DFT results

crystal  symmetry  theory  result
MnN2F4  C2/m  hybrid DFT (HSE06)  sizes of the largest moments within atomic spheres (Mn) 2.41 μB
sodium chromium vanadium oxide (Na4Cr3VO8)  R-3m  hybrid DFT (HSE06)  sizes of the largest moments within atomic spheres (Cr) 2.48 μB; sizes of the largest moments within atomic spheres (V) 1.54 μB
Fe4(PO4)3(OH)3  C2/c  hybrid DFT (HSE06)  sizes of the largest moments within atomic spheres (Fe) 4.01 μB; sizes of the largest moments within atomic spheres (O) 0.10 μB
strontium tungsten oxide (SrW2O6)  C2/m  hybrid DFT (HSE06)  sizes of the largest moments within atomic spheres (W) 0.44 μB
rubidium potassium lead fluoride (Rb2KPbF8)  P2/m  hybrid DFT (HSE06)  sizes of the largest moments within atomic spheres (F) 0.48 μB
C14H28N4O18S2V2  P-1  hybrid DFT (HSE06)  sizes of the largest moments within atomic spheres (V) 0.71 μB; sizes of the largest moments within atomic spheres (O) 0.12 μB
sodium uranium fluoride (NaUF6)  Fm-3m  hybrid DFT (HSE06)  sizes of the largest moments within atomic spheres (U) 0.86 μB
MgCrV(PO4)2F2  P-1  hybrid DFT (HSE06)  sizes of the largest moments within atomic spheres (Cr) 2.46 μB; sizes of the largest moments within atomic spheres (V) 1.55 μB
Fe2O(BO3)  Pmc21  hybrid DFT (HSE06)  sizes of the largest moments within atomic spheres (Fe) 3.94 μB; sizes of the largest moments within atomic spheres (O) 0.21 μB
ZnMnP2O7  P21/c  hybrid DFT (HSE06)  sizes of the largest moments within atomic spheres (Mn) 4.25 μB
Tl2FeCl3F  Immm  hybrid DFT (HSE06)  sizes of the largest moments within atomic spheres (Fe) 3.39 μB
Cs3LiMn2Br9  P-3m1  hybrid DFT (HSE06)  sizes of the largest moments within atomic spheres (Mn) 4.34 μB